Relaxed structures from a DFT study of these cases:
- a Si vacancy with added 2 H near the interface of Si3N4 on Si(001)
- a Si vacancy near the interface of Si3N4 on Si(001)

They can include metastable forms and reference structures, such as a clean host or a free molecule. Learned potentials proposed many of the starting structures, and made any amorphous part.

A periodic cell (H20N72Si162), relaxed in r2SCAN:
254
Lattice="11.5491 0 0 0 11.5491 0 0.5542 0.4135 28.1478" pbc="T T T"
N 6.848 3.516 0.028
Si 6.555 8.934 0.037
N 11.393 5.004 0.068
N 6.553 10.624 0.116
H 0.099 5.97 0.235
N 4.028 3.924 0.458
N 4.156 0.211 0.566
Si 9.709 0.446 0.787
Si 9.921 4.541 0.973
Si 9.712 8.454 0.967
Si 2.469 3.451 1.135
Si 5.63 3.794 1.214
Si 2.547 11.514 1.234
Si 2.814 7.726 1.337
Si 5.646 11.409 1.407
Si 5.21 7.831 1.552
Si 9.964 2.363 2.215
Si 2.126 5.665 2.351
Si 9.77 6.38 2.372
Si 5.883 5.806 2.515
Si 9.629 10.199 2.477
Si 5.987 1.918 2.581
Si 2.169 9.641 2.585
Si 2.267 1.807 2.705
Si 5.72 9.68 2.932
Si 8.032 2.178 3.731
Si 0.185 6.068 3.706
Si 0.201 2.162 3.788
Si 7.874 6.061 3.78
Si 0.1 9.897 3.768
Si 3.968 5.785 3.902
Si 7.827 9.861 3.959
Si 4.144 1.95 4.064
Si 3.848 9.748 4.23
Si 0.187 4.125 5.118
Si 7.933 4.097 5.135
Si 0.171 7.944 5.147
Si 0.168 0.241 5.193
Si 7.897 0.288 5.231
Si 4.056 3.948 5.325
Si 3.959 7.718 5.34
Si 7.857 7.902 5.255
Si 4.008 0.142 5.5
Si 9.837 4.088 6.533
Si 9.817 0.209 6.602
Si 2.066 4.06 6.581
Si 6.03 4.066 6.597
Si 2.023 7.875 6.627
Si 5.942 7.866 6.631
Si 9.818 7.89 6.565
Si 2.014 0.23 6.691
Si 6.016 0.217 6.692
Si 9.826 2.175 7.926
Si 2.044 2.178 7.997
Si 5.988 2.17 8.004
Si 2.058 5.966 7.981
Si 5.988 5.971 8.014
Si 9.83 5.986 7.953
Si 2.07 9.804 7.985
Si 5.981 9.799 7.995
Si 9.82 9.808 7.959
Si 4.011 2.184 9.31
Si 7.932 2.176 9.332
Si 4.004 6.007 9.322
Si 4.019 9.828 9.319
Si 11.695 2.18 9.367
Si 7.932 6.002 9.361
Si 11.719 5.98 9.371
Si 7.906 9.804 9.351
Si 11.724 9.798 9.371
Si 4.017 0.228 10.63
Si 7.929 0.229 10.651
Si 11.733 0.219 10.667
Si 3.999 4.101 10.693
Si 7.923 4.086 10.731
Si 4.008 7.918 10.726
Si 11.723 4.094 10.758
Si 7.917 7.912 10.766
Si 11.739 7.882 10.774
Si 5.966 0.263 11.936
Si 9.839 0.176 12.043
Si 2.11 0.255 12.016
Si 5.94 4.118 12.016
Si 2.109 4.11 12.115
Si 9.828 4.08 12.139
Si 5.942 7.909 12.079
Si 2.11 7.944 12.172
Si 9.837 7.926 12.17
Si 5.903 2.179 13.304
Si 5.995 9.918 13.301
Si 9.884 2.082 13.392
Si 2.16 2.155 13.419
Si 5.917 5.972 13.477
Si 9.764 5.995 13.539
Si 9.911 9.885 13.527
Si 2.082 9.955 13.458
Si 2.139 5.994 13.567
Si 7.86 2.045 14.54
Si 4.091 10.145 14.63
Si 7.884 9.785 14.699
Si 11.816 2.04 14.796
Si 4.065 2.199 14.804
Si 7.793 5.904 14.895
Si 11.711 6.062 14.876
Si 4.078 6.024 14.997
Si 11.813 10.034 15.027
Si 4.141 8.249 15.922
Si 7.776 11.752 15.943
Si 7.826 3.797 16.048
Si 11.589 3.983 16.026
Si 7.746 7.899 16.15
Si 3.875 0.358 16.205
Si 11.821 8.003 16.239
Si 4.106 3.965 16.438
Si 11.666 0.481 16.62
H 9.572 9.778 17.164
Si 9.722 3.213 17.279
Si 9.722 8.286 17.302
Si 9.497 0.749 17.397
Si 1.885 4.058 17.396
Si 2.367 8.473 17.353
Si 5.922 11.73 17.352
Si 5.87 8.548 17.465
Si 6.168 3.247 17.647
H 2.45 10.778 17.715
H 1.866 1.083 18.115
N 0.85 1.013 18.239
N 6.021 10.159 18.161
N 2.205 9.951 18.258
N 6.237 1.58 18.434
N 2.715 7.241 18.523
N 5.612 7.371 18.724
H 6.381 6.718 18.846
N 9.76 4.051 18.851
H 11.537 7.089 18.918
H 6.771 10.134 18.863
N 6.638 4.342 18.962
N 1.333 4.516 18.953
N 4.011 5.045 19.45
Si 4.159 6.778 19.396
N 11.079 9.876 19.408
Si 1.313 7.261 19.547
Si 9.798 11.088 19.459
Si 9.807 8.644 19.605
Si 8.206 4.066 19.685
Si 11.29 4.184 19.712
Si 1.233 10.098 19.692
Si 0.488 1.158 20.008
N 8.665 9.945 20.096
Si 6.402 1.665 20.198
Si 5.366 4.27 20.207
Si 2.477 4.872 20.295
N 10.454 0.682 20.498
N 0.405 2.788 20.522
N 1.574 8.681 20.517
N 7.811 2.601 20.606
N 5.1 2.676 20.709
N 1.569 11.498 20.724
H 9.853 1.451 20.78
N 1.722 6.291 20.847
H 3.998 10.229 20.82
N 9.306 7.69 20.99
H 6.094 8.622 21.03
N 8.391 5.016 21.112
N 10.962 4.98 21.24
N 4.131 7.139 21.166
N 5.987 0.518 21.479
Si 2.553 7.711 21.509
H 6.517 5.765 21.62
Si 8.317 9.126 21.601
N 5.772 5.082 21.677
Si 9.621 6.091 21.691
N 3.087 4.33 21.818
N 6.587 9.148 21.751
N 3.965 10.361 21.834
Si 11.245 3.39 21.978
Si 8.288 3.549 22
Si 4.881 1.746 22.146
Si 4.274 5.688 22.213
Si 2.621 11.435 22.172
N 3.167 1.525 22.342
Si 5.679 10.527 22.271
N 9.771 2.732 22.376
H 11.579 8.725 22.469
Si 2.509 3.05 22.825
H 10.998 11.508 22.783
N 11.301 7.934 23.039
N 2.404 8.058 23.098
N 0.817 2.966 23.158
N 8.946 9.481 23.224
N 9.31 6.359 23.426
N 7.986 3.76 23.712
N 8.213 0.899 23.842
N 5.433 1.998 23.802
Si 9.816 8.038 23.829
N 2.078 10.808 23.767
N 10.877 11.475 23.797
Si 9.1 2.366 23.901
N 4.208 5.92 23.913
Si 1.103 7.399 23.919
N 6.033 10.789 23.983
N 1.355 5.755 24.066
H 4.418 7.894 24.24
Si 9.216 11.032 24.164
Si 2.656 9.227 24.298
Si 6.578 0.844 24.428
N 3.068 3.489 24.365
H 0.585 5.242 24.481
Si 8.392 5.279 24.48
Si 2.816 5.168 24.732
N 4.287 8.799 24.682
Si 11.985 2.708 24.803
Si 0.791 11.506 24.751
N 7.044 6.263 24.876
Si 5.492 5.609 25.008
N 10.281 2.471 25.058
Si 4.46 2.762 25.057
N 1.4 8.403 25.313
Si 5.547 9.741 25.276
N 1.292 1.454 25.509
N 10.095 8.365 25.551
N 5.229 4.108 25.778
N 8.806 10.805 25.846
N 11.95 4.051 25.867
N 9.112 4.838 26.012
N 11.897 10.686 26.135
N 6.573 0.976 26.172
Si 10.314 3.683 26.239
N 3.921 1.699 26.302
N 6.978 8.811 26.274
Si 11.662 9.009 26.255
Si 8.816 9.194 26.35
Si 6.768 7.046 26.433
N 2.807 5.312 26.47
N 4.747 10.55 26.518
N 5.191 6.49 26.556
Si 2.3 1.69 26.923
Si 5.035 0.606 26.992
H 4.028 10.012 26.984
Si 8.001 11.914 27.019
Si 1.409 4.546 27.136
Si 4.434 5.037 27.058
H 10.299 3.232 27.629
Si 8.582 5.056 27.677
N 7.794 6.558 27.676
Si 11.996 11.056 27.814
N 9.033 1.312 27.882
N 2.052 3.159 27.923
N 11.598 9.229 28.022
N 2.035 11.864 27.989
H 7.735 2.959 28.122
H 8.379 7.29 28.069
H 2.987 8.326 28.054
N 8.837 8.981 28.061

A periodic cell (H20N72Si162), relaxed in r2SCAN:
254
Lattice="11.5491 0 0 0 11.5491 0 0.5542 0.4135 28.1478" pbc="T T T"
N 6.859 3.551 0.018
N 11.394 5.06 0.101
Si 6.567 8.971 0.056
N 6.552 10.658 0.123
H 0.103 6.018 0.304
N 4.037 3.959 0.463
N 4.152 0.242 0.571
Si 9.711 0.47 0.814
Si 9.917 4.574 0.985
Si 9.726 8.482 0.97
Si 2.48 3.482 1.151
Si 5.642 3.809 1.21
Si 2.544 11.533 1.236
Si 2.819 7.723 1.322
Si 5.639 11.426 1.415
Si 5.215 7.833 1.544
Si 9.968 2.374 2.225
Si 2.127 5.666 2.349
Si 9.768 6.396 2.386
Si 5.889 5.807 2.513
Si 9.635 10.203 2.493
Si 5.994 1.921 2.573
Si 2.163 9.634 2.566
Si 2.269 1.81 2.7
Si 5.716 9.676 2.927
Si 8.037 2.142 3.727
Si 0.185 6.035 3.707
Si 0.204 2.126 3.789
Si 7.876 6.03 3.78
Si 0.104 9.854 3.771
Si 3.97 5.751 3.89
Si 7.826 9.821 3.955
Si 4.148 1.909 4.052
Si 3.838 9.708 4.216
Si 7.934 4.05 5.12
Si 0.191 4.079 5.111
Si 0.174 0.192 5.192
Si 7.898 0.24 5.225
Si 0.168 7.894 5.155
Si 4.051 3.899 5.299
Si 3.949 7.673 5.321
Si 7.852 7.857 5.252
Si 4.009 0.093 5.488
Si 9.839 4.006 6.513
Si 9.818 0.128 6.594
Si 2.07 3.986 6.565
Si 6.023 3.987 6.56
Si 2.025 7.8 6.623
Si 5.929 7.795 6.606
Si 9.808 7.805 6.568
Si 6.016 0.141 6.681
Si 2.02 0.157 6.688
Si 9.831 2.092 7.908
Si 9.817 5.876 7.945
Si 2.051 2.102 7.986
Si 5.985 2.097 7.977
Si 2.062 5.877 7.967
Si 5.967 5.878 7.961
Si 2.074 9.72 7.979
Si 5.974 9.711 7.976
Si 9.812 9.718 7.955
Si 4.019 2.086 9.296
Si 7.928 2.075 9.298
Si 11.701 2.079 9.349
Si 7.885 5.848 9.312
Si 4.015 5.883 9.298
Si 11.72 5.855 9.345
Si 4.025 9.714 9.311
Si 7.889 9.676 9.339
Si 11.723 9.681 9.355
Si 4.028 11.668 10.605
Si 7.901 11.673 10.6
Si 11.733 11.655 10.634
Si 4.004 3.986 10.693
Si 7.865 3.955 10.724
Si 7.898 7.729 10.706
Si 11.744 7.744 10.742
Si 4.031 7.776 10.697
Si 11.729 3.975 10.751
Si 5.965 11.682 11.929
Si 9.808 11.616 11.963
Si 2.118 11.665 11.974
Si 5.9 3.895 12.079
Si 2.124 3.966 12.118
Si 9.794 4.007 12.077
Si 2.134 7.744 12.119
Si 5.961 7.697 12.06
Si 9.808 7.72 12.092
Si 6.077 9.737 13.206
Si 9.761 2.008 13.261
Si 9.837 9.696 13.338
Si 2.137 9.758 13.337
Si 5.762 1.942 13.436
Si 2.127 1.988 13.401
Si 5.933 5.764 13.508
Si 2.169 5.831 13.588
Si 9.833 5.857 13.575
Si 7.807 1.953 14.533
Si 4.183 9.777 14.492
Si 11.676 2.004 14.587
Si 7.916 9.679 14.671
Si 11.744 9.738 14.695
Si 7.845 5.778 14.899
Si 3.863 1.792 15.013
Si 4.099 5.679 15.034
Si 11.792 5.901 14.975
Si 4.347 7.908 15.811
Si 7.812 11.663 15.927
Si 11.532 11.698 15.972
Si 7.85 3.688 16.07
Si 11.711 3.782 16.094
Si 7.881 7.797 16.134
Si 0.435 7.963 16.227
Si 3.946 11.217 16.346
Si 3.974 3.639 16.565
H 1.161 11.7 16.852
Si 2.68 8.69 17.14
H 9.691 9.769 17.122
Si 9.635 0.7 17.261
Si 9.786 3.171 17.286
Si 9.86 8.277 17.265
Si 6.028 8.42 17.44
N 2.881 10.357 17.392
Si 6.024 11.582 17.427
Si 6.155 3.148 17.639
Si 1.794 3.414 17.766
H 2.067 1.075 18.21
N 6.203 10.009 18.193
N 6.282 1.485 18.473
N 2.941 7.579 18.504
N 1.621 1.871 18.662
H 6.408 6.492 18.705
N 5.794 7.302 18.757
H 11.712 7.448 18.831
N 9.784 4.052 18.867
N 6.625 4.314 18.922
N 1.296 4.664 18.939
H 6.967 9.963 18.876
N 4.009 5.162 19.436
Si 4.27 6.884 19.396
Si 1.502 7.529 19.417
N 11.145 9.991 19.43
Si 9.892 11.251 19.377
Si 9.8 8.743 19.576
Si 8.206 4.099 19.659
Si 11.302 4.361 19.757
Si 0.721 1.508 20.106
N 8.772 10.124 20.109
Si 6.413 1.706 20.214
Si 5.345 4.322 20.166
Si 2.446 5.029 20.243
Si 1.018 10.266 20.214
N 10.626 0.941 20.255
H 9.997 1.698 20.509
N 1.861 8.924 20.45
N 7.815 2.659 20.622
N 5.09 2.73 20.687
N 0.445 3.053 20.681
N 1.77 6.521 20.739
H 3.981 10.362 20.899
N 9.282 7.823 20.971
H 6.144 8.744 21.016
N 1.518 11.681 20.959
N 8.372 5.102 21.069
N 4.218 7.237 21.188
N 10.941 5.192 21.273
N 6.008 0.617 21.532
Si 2.656 7.826 21.506
H 6.509 5.801 21.582
Si 8.355 9.275 21.595
N 5.77 5.111 21.656
Si 9.563 6.218 21.667
N 6.631 9.287 21.729
N 3.039 4.487 21.801
N 3.991 10.488 21.913
Si 8.273 3.65 21.991
Si 11.224 3.614 22.066
Si 4.905 1.859 22.167
Si 4.293 5.758 22.205
Si 5.715 10.633 22.306
Si 2.692 11.579 22.322
N 3.186 1.671 22.385
N 9.773 2.864 22.384
H 11.576 8.949 22.656
Si 2.494 3.204 22.827
H 11.01 11.712 22.816
N 11.302 8.053 23.044
N 2.399 8.177 23.082
N 0.811 3.121 23.215
N 8.971 9.596 23.226
N 9.28 6.477 23.409
N 7.971 3.868 23.709
N 5.448 2.083 23.827
Si 9.81 8.133 23.835
N 10.896 11.572 23.819
N 8.228 1.001 23.863
Si 9.096 2.482 23.904
N 4.221 6.007 23.913
Si 1.11 7.495 23.908
N 2.116 10.91 23.851
N 6.067 10.868 24.015
N 1.36 5.856 24.086
H 4.449 7.968 24.219
Si 9.227 11.133 24.184
Si 2.682 9.303 24.327
N 3.084 3.595 24.368
Si 6.595 0.931 24.456
H 0.602 5.356 24.547
Si 8.385 5.381 24.479
Si 2.827 5.267 24.75
N 4.314 8.864 24.68
Si 11.984 2.806 24.838
Si 0.792 11.598 24.797
N 7.038 6.352 24.889
Si 5.491 5.69 25.022
N 10.277 2.572 25.062
Si 4.46 2.846 25.07
N 1.411 8.489 25.311
Si 5.568 9.808 25.292
N 1.285 1.544 25.538
N 10.097 8.439 25.554
N 5.234 4.187 25.791
N 11.946 4.145 25.901
N 8.805 10.874 25.855
N 9.113 4.937 26.008
N 6.578 1.05 26.199
Si 10.306 3.778 26.247
N 11.873 10.757 26.154
N 3.921 1.774 26.312
N 6.986 8.876 26.285
Si 11.667 9.075 26.261
Si 8.819 9.263 26.359
N 2.811 5.387 26.492
Si 6.767 7.115 26.453
N 4.74 10.619 26.511
N 5.19 6.563 26.576
Si 2.303 1.757 26.946
Si 7.999 0.419 27.041
Si 5.032 0.672 27
H 4.054 10.068 27.009
Si 4.44 5.104 27.078
Si 1.416 4.619 27.167
H 10.251 3.28 27.619
Si 8.579 5.113 27.683
N 7.787 6.613 27.696
Si 11.996 11.104 27.836
N 9.04 1.348 27.91
N 2.054 3.219 27.937
H 2.994 8.31 28.037
N 11.612 9.268 28.025
N 2.035 11.914 27.989
H 7.762 3 28.113
H 8.385 7.337 28.082
N 8.85 9.028 28.066

A periodic cell (H20N72Si162, charge +1, net moment 1 μB), relaxed in r2SCAN:
254
Lattice="11.5491 0 0 0 11.5491 0 0.5542 0.4135 28.1478" pbc="T T T"
N 6.856 3.551 0.014
N 11.391 5.063 0.1
Si 6.564 8.973 0.064
N 6.548 10.66 0.124
H 0.097 6.023 0.301
N 4.035 3.961 0.46
N 4.15 0.247 0.572
Si 9.709 0.47 0.816
Si 9.916 4.574 0.984
Si 9.723 8.48 0.975
Si 2.479 3.484 1.15
Si 5.64 3.809 1.208
Si 2.543 11.534 1.237
Si 2.818 7.723 1.32
Si 5.636 11.428 1.417
Si 5.213 7.832 1.545
Si 9.97 2.375 2.223
Si 2.128 5.665 2.347
Si 9.768 6.396 2.385
Si 5.89 5.806 2.51
Si 9.635 10.203 2.495
Si 5.995 1.922 2.571
Si 2.164 9.633 2.564
Si 2.271 1.812 2.7
Si 5.716 9.676 2.927
Si 8.04 2.14 3.722
Si 0.187 6.034 3.703
Si 0.207 2.125 3.786
Si 7.877 6.028 3.777
Si 0.106 9.853 3.768
Si 3.972 5.749 3.887
Si 7.826 9.819 3.954
Si 4.151 1.907 4.05
Si 3.839 9.706 4.215
Si 7.939 4.048 5.116
Si 0.197 4.078 5.105
Si 0.173 7.892 5.149
Si 0.179 0.191 5.186
Si 7.902 0.239 5.221
Si 7.857 7.855 5.248
Si 4.057 3.898 5.296
Si 3.955 7.67 5.318
Si 4.014 0.091 5.484
Si 9.846 4.004 6.504
Si 9.824 0.125 6.587
Si 2.076 3.984 6.559
Si 6.03 3.984 6.555
Si 2.03 7.796 6.617
Si 5.936 7.791 6.603
Si 9.815 7.802 6.56
Si 6.022 0.139 6.675
Si 2.025 0.154 6.682
Si 9.84 2.09 7.899
Si 9.829 5.873 7.934
Si 9.82 9.715 7.945
Si 2.059 2.099 7.978
Si 5.994 2.094 7.97
Si 2.07 5.873 7.96
Si 5.978 5.874 7.957
Si 2.081 9.717 7.971
Si 5.984 9.708 7.97
Si 4.028 2.083 9.285
Si 7.939 2.073 9.288
Si 11.71 2.076 9.34
Si 7.902 5.843 9.304
Si 11.729 5.85 9.337
Si 4.024 5.878 9.29
Si 4.034 9.708 9.301
Si 7.9 9.672 9.331
Si 11.731 9.677 9.346
Si 4.041 11.664 10.59
Si 7.919 11.671 10.589
Si 11.743 11.651 10.622
Si 7.883 3.948 10.716
Si 4.016 3.981 10.683
Si 11.737 3.971 10.743
Si 7.915 7.723 10.695
Si 11.752 7.74 10.732
Si 4.042 7.772 10.687
Si 5.981 11.678 11.91
Si 5.977 7.682 12.041
Si 9.825 11.616 11.958
Si 2.131 11.66 11.955
Si 5.917 3.895 12.063
Si 2.134 3.962 12.103
Si 9.809 3.996 12.077
Si 2.143 7.735 12.105
Si 9.822 7.717 12.088
Si 6.119 9.726 13.173
Si 9.784 1.996 13.27
Si 9.853 9.701 13.332
Si 2.152 9.755 13.317
Si 5.796 1.94 13.411
Si 2.133 1.982 13.38
Si 5.947 5.755 13.499
Si 2.18 5.824 13.575
Si 9.834 5.851 13.565
Si 4.218 9.743 14.437
Si 7.827 1.943 14.535
Si 11.709 1.993 14.607
Si 7.935 9.672 14.666
Si 11.771 9.745 14.69
Si 7.854 5.767 14.898
Si 3.888 1.832 14.964
Si 4.107 5.662 15.022
Si 11.795 5.874 14.95
Si 4.387 7.897 15.792
Si 7.819 11.65 15.927
Si 11.497 11.694 15.972
Si 7.847 3.678 16.07
Si 11.708 3.778 16.099
Si 7.897 7.792 16.126
Si 0.406 7.937 16.182
Si 4.002 11.264 16.198
Si 3.971 3.633 16.576
Si 2.633 8.569 17.048
H 9.716 9.767 17.124
N 2.755 10.347 17.15
H 1.839 10.807 17.177
Si 9.633 0.698 17.286
Si 9.78 3.169 17.29
Si 9.861 8.275 17.28
Si 6.043 8.405 17.439
Si 6.02 11.57 17.425
Si 6.15 3.14 17.638
Si 1.776 3.409 17.772
H 2.051 1.075 18.205
N 6.145 9.998 18.198
N 6.26 1.47 18.467
N 2.942 7.607 18.491
N 1.567 1.846 18.65
H 6.393 6.463 18.684
N 5.796 7.287 18.746
H 11.742 7.482 18.789
N 9.774 4.052 18.864
N 6.614 4.307 18.916
N 1.288 4.659 18.944
H 6.856 9.955 18.937
N 3.998 5.169 19.424
Si 4.271 6.887 19.393
Si 1.507 7.563 19.421
Si 9.854 11.241 19.408
N 11.111 9.977 19.482
Si 9.759 8.737 19.594
Si 8.195 4.092 19.66
Si 11.289 4.358 19.759
Si 0.687 1.496 20.122
N 8.724 10.114 20.114
Si 6.398 1.699 20.215
Si 5.331 4.32 20.162
Si 2.437 5.043 20.241
N 10.592 0.93 20.278
Si 0.935 10.248 20.348
N 1.88 8.954 20.445
H 9.97 1.681 20.568
N 7.804 2.65 20.616
N 5.077 2.726 20.68
N 0.426 3.046 20.676
N 1.768 6.542 20.729
H 3.966 10.385 20.911
N 9.252 7.813 20.976
N 1.479 11.685 21.007
N 8.363 5.092 21.068
H 6.092 8.687 21.095
N 4.216 7.247 21.178
N 10.935 5.192 21.271
N 5.995 0.612 21.529
Si 2.659 7.842 21.512
N 5.757 5.113 21.645
H 6.508 5.79 21.578
Si 8.324 9.263 21.614
Si 9.55 6.21 21.672
N 3.029 4.497 21.794
N 6.603 9.277 21.751
N 3.975 10.495 21.927
Si 8.264 3.64 21.992
Si 11.214 3.612 22.068
Si 4.898 1.86 22.17
Si 4.287 5.762 22.206
Si 5.699 10.634 22.322
N 3.178 1.679 22.381
N 9.764 2.856 22.379
Si 2.685 11.589 22.352
Si 2.487 3.212 22.826
H 11.565 9.005 22.75
H 10.997 11.738 22.826
N 11.296 8.071 23.047
N 2.393 8.185 23.085
N 0.805 3.124 23.212
N 8.958 9.591 23.23
N 9.281 6.473 23.41
N 7.967 3.866 23.707
N 5.443 2.086 23.825
Si 9.802 8.129 23.844
N 10.889 11.565 23.824
N 8.222 1.001 23.862
Si 9.09 2.48 23.906
N 4.217 6.012 23.909
Si 1.103 7.499 23.912
N 2.111 10.912 23.868
N 6.058 10.874 24.023
N 1.355 5.859 24.079
H 4.446 7.969 24.226
Si 9.218 11.132 24.191
Si 2.679 9.304 24.342
N 3.08 3.602 24.363
Si 6.589 0.935 24.463
H 0.599 5.361 24.549
Si 8.38 5.378 24.483
N 4.312 8.867 24.683
Si 11.982 2.81 24.838
Si 2.822 5.273 24.75
Si 0.781 11.601 24.81
N 7.035 6.355 24.885
Si 5.488 5.694 25.021
N 10.275 2.575 25.059
Si 4.454 2.85 25.07
N 1.405 8.49 25.315
Si 5.565 9.808 25.302
N 1.28 1.548 25.54
N 10.09 8.44 25.558
N 5.229 4.191 25.787
N 11.943 4.151 25.898
N 8.796 10.875 25.857
N 9.108 4.935 26.007
N 6.574 1.057 26.203
Si 10.304 3.778 26.248
N 11.863 10.757 26.162
N 3.915 1.776 26.309
N 6.981 8.878 26.286
Si 11.661 9.074 26.269
Si 8.812 9.264 26.365
N 2.807 5.391 26.489
Si 6.765 7.117 26.453
N 4.733 10.623 26.514
N 5.186 6.566 26.572
Si 2.299 1.76 26.949
Si 7.995 0.422 27.045
Si 5.027 0.677 27.002
H 4.059 10.069 27.026
Si 4.437 5.107 27.077
Si 1.413 4.622 27.167
H 10.25 3.276 27.617
Si 8.576 5.112 27.684
N 7.785 6.613 27.694
Si 11.993 11.103 27.844
N 9.039 1.349 27.911
N 2.051 3.223 27.936
H 2.994 8.308 28.034
N 11.61 9.264 28.031
N 2.032 11.915 27.99
H 7.759 2.999 28.11
H 8.38 7.337 28.085
N 8.846 9.03 28.07
